Simulation summary

According to r2SCAN, a Ga atom (neighbours O at 1.83, 1.85 and 1.86 Å; H at 1.56 Å; nearest metal Ga at 2.87 Å; 1.56 Å from the defect) at an O vacancy holding one H (charge +1; as H on metal; the missing O was bonded to 2 Ga and 1 Zn; nearest metals Ga at 1.6 Å, Zn at 2.3 Å, Ga at 2.8 Å, Ga at 2.8 Å and Ga at 3.2 Å) in amorphous Ga-Zn oxide (Ga:Zn = 5:1) (remark: not checked against measurements; a learned potential made the glass; without the cell's charged background, about 0.2 eV higher per unit of positive charge; with the core hole its sign may differ) has an initial-state ΔBE(Ga 1s) vs. the Ga mean in the defect-free film of -0.09 eV and an initial-state contribution to the Ga 1s binding energy shift, referenced to the same atom with no defect present of 0.28 eV. At the r2SCAN level, a Ga atom (bonded to 4 O; 3.46 Å from the defect) at an O vacancy with one H 3.0 Å away (charge -1; as H on metal; the missing O was bonded to 3 Ga; the metals nearest to the vacant site are Ga at 1.5 Å, Ga at 1.8 Å, Ga at 2.3 Å, Ga at 3.2 Å and Ga at 3.5 Å) in amorphous Ga2O3 (remark: not checked against measurements; a learned potential made the glass; metals trap two of the electrons; without the cell's charged background, about 0.2 eV higher per unit of positive charge; with the core hole its sign may differ) shows an initial-state ΔBE(Ga 1s) vs. the Ga mean in the defect-free film of 0.12 eV and an initial-state contribution to the Ga 1s binding energy shift, referenced to the same atom with no defect present of 0.10 eV.